DFT results

Within PBEsol+SOC, Al on the Hf site in hexagonal HfB2 (12.5% Al-doped) is found to have a near-Fermi-level density of states (DOS, window half-width ≈ 0.4 eV) of 0.090 states/eV per atom.
Pb on the In site (next to 3 Ag and 9 In) in SnIn4Ag3 (P3m1) (site fraction 1/16) was studied in DFT-r2SCAN (remark: doubtful), where its near-Fermi-level density of states (DOS, window half-width ≈ 0.4 eV) equals 0.362 states/eV per atom.
Within WC+SOC, ordered InTe0.5Se0.5 (R-3m) is found to have a near-Fermi-level density of states (DOS, window half-width ≈ 0.4 eV) of 0.467 states/eV per atom.
Within v2-sregTM, a neutral Al vacancy (site 1 of 2) in ZrInAl2 (I-4m2) (36-atom cell) is found to have a near-Fermi-level density of states (DOS, window half-width ≈ 0.4 eV) of 0.455 states/eV per atom.
Within DFT-PBEsol, a neutral Zr-site vacancy in RuZrP (P31m) (periodic cell with 27 atoms) is found to have a near-Fermi-level density of states (DOS, window half-width ≈ 0.4 eV) of 0.484 states/eV per atom.
Cu3InO2 (Ibam) was studied in DFT-r2SCAN, where its near-Fermi-level density of states (DOS, window half-width ≈ 0.4 eV) equals 0.116 states/eV per atom.
Within AM05, Si on the Ga site in GaCoRuGe (F-43m) (site fraction 1/8) is found to have a near-Fermi-level density of states (DOS, window half-width ≈ 0.4 eV) of 0.534 states/eV per atom.
Within DFT (LDA), Au4Pd2Ca (I4/mmm) is found to have a near-Fermi-level density of states (DOS, window half-width ≈ 0.4 eV) of 0.398 states/eV per atom.
Within vdW-DF3-opt2, Y8BTe4Se3 (R-3m) is found to have a near-Fermi-level density of states (DOS, window half-width ≈ 0.4 eV) of 0.372 states/eV per atom.
ordered Ta1.5Nb1.5GaN (Cm) was studied in DFT-PBEsol, where its near-Fermi-level density of states (DOS, window half-width ≈ 0.4 eV) equals 0.447 states/eV per atom, its Hill shear modulus equals 104.6 GPa, its VRH Young's modulus equals 272.7 GPa, its highest Gamma-point phonon wavenumber of the calculated cell equals 620.9 cm⁻¹, its ΔH_mix relative to Ta3GaN (Cmcm) and Nb3GaN (Cmcm) equals -5.317 meV per atom and its polycrystalline Poisson's ratio ν (Hill average) equals 0.304.
Within WC, Al4Ga3ZnLa2 (P-4m2) is found to have a near-Fermi-level density of states (DOS, window half-width ≈ 0.4 eV) of 0.409 states/eV per atom.
Within MS1, IrBa2O4 (I4/mmm) is found to have a near-Fermi-level density of states (DOS, window half-width ≈ 0.4 eV) of 0.458 states/eV per atom.
Ba2Pt3AuGa4 (P-4m2) was studied in DFT-PBEsol, where its near-Fermi-level density of states (DOS, window half-width ≈ 0.4 eV) equals 0.552 states/eV per atom.
I on the S site (site 4 of 4) in Pt3TaS4Se4 (P3m1) (site fraction 1/12) was studied in rVV10, where its near-Fermi-level density of states (DOS, window half-width ≈ 0.4 eV) equals 0.263 states/eV per atom.
Sb on the Ge site in Hf5Ge3 (P63/mcm) (site fraction 1/12) was studied in DFT-PBEsol, where its near-Fermi-level density of states (DOS, window half-width ≈ 0.4 eV) equals 0.524 states/eV per atom.
AlGa4Pd (I4/mcm) was studied in HSE12 (remark: doubtful), where its near-Fermi-level density of states (DOS, window half-width ≈ 0.4 eV) equals 0.190 states/eV per atom.